chromium tetraphosphide in C2/c
functional: r2SCAN meta-GGA
one-dimensional r.m.s. amplitude of vibration of chromium atoms at 0 K: 0.038 angstrom
one-dimensional r.m.s. amplitude of vibration of phosphorus atoms at 0 K: 0.044 angstrom